Calculated properties

compound; space group; case; method; result
hafnon (hafnium silicate); -; Co replacing Hf, Q = -3, S = 1, pseudo-C2v symmetry; PBEsol on HSE06 geometries; "spin population summed over all Co atoms 1.99 electrons; spin population summed over all Hf atoms -0.06 electrons; spin population summed over all O atoms 0.08 electrons; spin population summed over all Si atoms -0.01 electrons"
Si2N2O; Cmc21; Co on Si's site, charge 0, spin 5/2, about C1 symmetry; DD-PBE0 on HSE06 geometries; "spin population summed over all Co atoms 3.24 electrons; spin population summed over all N atoms 1.36 electrons; spin population summed over all O atoms 0.30 electrons; spin population summed over all Si atoms 0.11 electrons"